According to r2SCAN meta-GGA, ScPd3Au2 in #65 has a volume of 16 Å³ per atom.